| crystal | case | method | remark | NQCC C_Q for ²H [MHz] | quadrupolar asymmetry |
|---|---|---|---|---|---|
| amorphous Ga-Zn oxide (Ga:Zn = 2:1) | H atom (neighbours Zn at 1.69 Å (which has 3 O), Ga at 1.75 Å (4 O); nearest O at 2.48 and 2.64 Å) at an O vacancy holding one H (charge -1; as H on metal; the missing O was bonded to 2 Ga and 2 Zn; nearest metals Ga at 1.8 Å, Zn at 2.1 Å, Zn at 2.1 Å, Ga at 2.4 Å and Ga at 3.3 Å) | LAK on r2SCAN geometries | such values missed their lab check, which had only other elements; a learned potential made the glass; metals trap two of the electrons; includes a lasting rearrangement of the glass | 0.072 | 0.23 |
| amorphous Ga-Zn-O with Ga:Zn = 5:1 | H atom (neighbours Ga at 1.62 Å (which has 3 O), Zn at 1.79 Å (3 O); nearest O at 2.56 and 2.64 Å) at an O vacancy with one H 2.2 Å away (charge -1; as H on metal; the missing O was bonded to 2 Ga and 1 Zn; the metals nearest to the vacant site are Ga at 1.6 Å, Ga at 1.7 Å, Zn at 2.4 Å, Ga at 3.0 Å and Ga at 3.1 Å) | LAK on r2SCAN geometries | such values missed their lab check, which had only other elements; a learned potential made the glass; metals trap two of the electrons | 0.086 | 0.10 |